Calculated properties

| Compound | Case | Method | Remark | Result |
|---|---|---|---|---|
| amorphous In-Ga-Zn oxide (In:Ga:Zn = 5:1:6) | O atom (bonded to 4 In; 2.67 Å from the defect) at an O vacancy holding two H (charge +2; as one H on metal and a hydroxyl; the missing O was bonded to 3 In; nearest metals In at 2.0 Å, In at 2.3 Å, In at 2.6 Å, In at 2.9 Å and In at 3.3 Å) | HSE06 on r2SCAN geometries | such values missed their lab check; a learned potential made the glass | quadrupole coupling C_Q of ¹⁷O 2.82 MHz |
| pair of neutral Br and W atoms in vacuum | different orbitals for different spins, lowest state found | scalar-relativistic r2SCAN | - | expectation value of S² (0.8 Å apart) 0.76; expectation value of S² (0.9 Å apart) 0.76; expectation value of S² (1 Å apart) 0.76; expectation value of S² (1.1 Å apart) 0.75; expectation value of S² (1.2 Å apart) 0.75; expectation value of S² (1.3 Å apart) 0.75 |
| aqueous equilibrium [WO3(OH)]⁻ + H3PO4 + H2O ⇌ [WO2(HPO4)(OH)(H2O)2]⁻ | ligand, in any protonation state: phosphate | r2SCAN-D4/SMD//B3LYP-D4 with no outer waters | not checked against measurements, and ωB97M-V/SMD's mean absolute error on binding constants is 8.1 log units | log10 of the equilibrium constant at 25 °C 5.2 |
| the gas-phase dissociation CH2OMe → OCH3 + CH2 | parent molecule: methoxymethyl radical | r2SCAN-D4//ωB97X-D3(BJ) | not checked against measurements | bond dissociation energy at 0 K 3.90 eV |